Computed values

* 1L-antimony telluride/1L-gallium selenide: r2SCAN+rVV10 with HSE06 band edges (remark: this method failed a lab check: barrier for holes) VBM of GaSe relative to Sb2Te3 -1.18 eV
* 1L-lead iodide/1L-WSeTe: r2SCAN+rVV10 with HSE06 band edges (remark: this method failed a lab check: barrier for holes) VBM of WSeTe relative to PbI2 2.13 eV
* 1L-magnesium chloride/1L-phosphorene: r2SCAN+rVV10 with HSE06 band edges (remark: this method failed a lab check: barrier for holes) VBM of phosphorene relative to MgCl2 3.84 eV
* WSe2 on BiI3: r2SCAN+rVV10 with HSE06 band edges (remark: this method failed a lab check: barrier for holes) VBM of BiI3 relative to WSe2 -1.57 eV
* 1L-magnesium chloride/1L-zirconium disulfide: r2SCAN+rVV10 with HSE06 band edges (remark: this method failed a lab check: barrier for holes) VBM of ZrS2 relative to MgCl2 2.18 eV
* 1L-platinum ditelluride/1L-WSeTe: r2SCAN+rVV10 with HSE06 band edges (remark: this method failed a lab check: barrier for holes) VBM of WSeTe relative to PtTe2 -0.215 eV
* 1L-indium monoselenide/1L-PtSeS: r2SCAN+rVV10 with HSE06 band edges (remark: this method failed a lab check: barrier for holes) VBM of PtSeS relative to InSe -0.305 eV
* 1L-hafnium nitride chloride/1L-germanium selenide: r2SCAN+rVV10 with HSE06 band edges (remark: this method failed a lab check: barrier for holes) VBM of GeSe relative to HfNCl 2.48 eV